{"compound": "Rh3Pb7", "space_group": "Im-3m", "method": "DFT (r2SCAN)", "density [g/cm³]": 12.29, "energy above competing phases [meV/atom]": 6, "cohesive energy [eV/atom]": 3.70, "states at Fermi level [per eV per atom]": 0.69}
{"compound": "ferroelectric orthorhombic HfO2", "method": "DD-RSH-CAM with spin-orbit coupling", "calculated excess of the least direct gap over the band gap by DD-RSH-CAM [eV]": 0.30}
{"compound": "K3Tl3Bi2", "space_group": "Cmcm", "method": "r²SCAN+rVV10", "density [g/cm³]": 6.48, "energy above competing phases [meV/atom]": 6, "cohesive energy [eV/atom]": 2.18, "states at Fermi level [per eV per atom]": 0.26}
{"compound": "SrAl4O7", "space_group": "C2/c", "method": "HSE06 with spin-orbit coupling where it matters, at 300 K", "density-of-states mass of the electrons in HSE06 [mₑ]": 0.43}
{"compound": "BiSc3S6", "space_group": "Pnma", "system": "(102) surface", "method": "DFT (r2SCAN)", "surface energy [J/m2]": 0.61}
{"compound": "Y2(SeO4)3", "space_group": "Pbcn", "method": "DFT (r2SCAN)", "density [g/cm³]": 3.29, "energy above competing phases [meV/atom]": -39, "cohesive energy [eV/atom]": 4.66}
{"compound": "rucklidgeite (PbBi2Te4)", "space_group": "R-3m", "method": "r²SCAN+rVV10", "volume [Å³/atom]": 34.6}
{"compound": "TaV3C", "space_group": "Pnma", "method": "DFT (PBEsol)", "bulk modulus [GPa]": 251}